MgAu$_{2}$Ge (space group No. 11) was studied in DFT-r2SCAN, where its Au 5d electron count per atom (filled states) equals 9.7, its barycentre of the filled part of the Au 5d band referenced to the Fermi energy equals -5.19 eV, its Ge 4s electron count per atom (filled states) equals 1.8, its barycentre of the filled part of the Ge 4s band referenced to the Fermi energy equals -8.59 eV, its Ge 4p electron count per atom (filled states) equals 3.2 and its barycentre of the filled part of the Ge 4p band referenced to the Fermi energy equals -3.82 eV.
TaNb$_{2}$Mo (space group No. 139) was studied in DFT-r2SCAN, where its unscreened plasma frequency equals 7.43 eV, its √⟨v_F²⟩ equals 5.78 ×10⁵ m/s, its ρ$_{0}$ × λ equals 5.72 ×10⁻¹⁶ Ω m², its lowest plasma frequency ω$_{p}$ equals 6.87 eV, its maximum plasma frequency equals 7.69 eV and its electrical resistivity times electron mean free path (ρ·λ) for transport along the best axis equals 5.31 ×10⁻¹⁶ Ω m².
LaRhN3 (space group Cmmm) was studied in DFT-r2SCAN, where its avg. Im ε$_{inter}$ for λ from 800 to 2500 nm equals 22.
Within r2SCAN+rVV10, Ba$_{2}$Cd$_{3}$Bi$_{4}$ (space group No. 64) is found to have a principal EFG component V$_{zz}$ at the Ba site of 1.32 ×10²¹ V/m², a Ba quadrupolar asymmetry parameter η$_{Q}$ of 0.96, a magnitude of e²qQ/h at the Ba site of 7.51 MHz and a highest NQR transition frequency for Ba of 4.30 MHz.
TaPd$_{4}$Pt$_{4}$ (space group No. 139) was studied in DFT-r2SCAN, where its principal EFG component V$_{zz}$ at the Ta site equals -6.59 ×10²¹ V/m², its Ta quadrupolar asymmetry parameter η$_{Q}$ equals 0.00, its magnitude of e²qQ/h at the Ta site equals 505 MHz, its highest NQR transition frequency for Ta equals 108 MHz, its principal EFG component V$_{zz}$ at the Pd site equals 4.02 ×10²¹ V/m² and its Pd quadrupolar asymmetry parameter η$_{Q}$ equals 0.44.
Within DFT-r2SCAN, ScPa$_{3}$N$_{6}$ (space group No. 36) is found to have a principal EFG component V$_{zz}$ at the Sc site of 6.96 ×10²¹ V/m², a Sc quadrupolar asymmetry parameter η$_{Q}$ of 0.93, a magnitude of e²qQ/h at the Sc site of 37.0 MHz and a highest NQR transition frequency for Sc of 7.19 MHz.
Ba$_{2}$Zn$_{3}$Ga$_{4}$Ge (space group No. 115) was studied in DFT-r2SCAN, where its interband ε$_{2}$ at 3 eV equals 16 and its interband ε$_{2}$ at 5 eV equals 5.7.
Within r2SCAN+rVV10, AuBi (space group No. 194) is found to have an interband ε$_{2}$ at 0.5 eV of 28, an interband ε$_{2}$ at 0.75 eV of 17, an interband ε$_{2}$ at 1 eV of 14, an interband ε$_{2}$ at 1.25 eV of 15, an interband ε$_{2}$ at 1.5 eV of 9.5 and an interband ε$_{2}$ at 2 eV of 9.4.
Rh$_{6}$Cu$_{5}$Sb (space group No. 65) was studied in DFT-r2SCAN, where its mean atomic volume equals 13 A^3/atom.
Within r2SCAN+U+rVV10, Na2CrSnBr6 (space group P1) is found to have a net spin moment of 0.0 μB per atom.
Sr$_{2}$LaPd$_{4}$Sn$_{3}$ (space group No. 115) was studied in DFT-r2SCAN, where its optical reflectivity R at 450 nm equals 41 %, its optical reflectivity R at 550 nm equals 48 %, its optical reflectivity R at 633 nm equals 49 % and its optical reflectivity R at 650 nm equals 51 %.
Y5Sb3F (space group P63/mcm) was studied in DFT-r2SCAN, where its computed band-gap energy equals 0.0 eV.